When a (010)-oriented surface of Y₅ZrN₆ in C2/m (t_film = 15.3 Å) is calculated with PBEsol, the workfunction is 2.21 eV.
We ran HISS on a (101)-oriented surface of Sc₃PtNi₂ in P4/mmm (t_film = 12.0 Å) and found that its workfunction is 3.35 eV.